Calculated properties

Compound, Space group, System, Functional, Remark, Specific surface energy [J/m2]
ordered In0.8Ga0.2As(100) surface, "I-4, #82", 4.7-Å-thick slab, r2SCAN+SOC, doubtful: it includes the strain energy of another functional's geometry, 0.97